Simulation summary

* IrB<sub>3</sub> (P6<sub>3</sub>/mmc), Al<sub>B</sub> (6-fold site), 1 in 54: r²SCAN+D3(BJ) substitution energy 2.14 eV
* Al<sub>4</sub>GaB<sub>5</sub>P<sub>8</sub>As<sub>2</sub> (Cm): r²SCAN density 3.203 g/cm³, mean distance to the nearest neighbour 2.129 Å, lattice constant a 29.79 Å, lattice constant b 3.550 Å, lattice constant c 6.185 Å, β of the conventional cell 93.79 °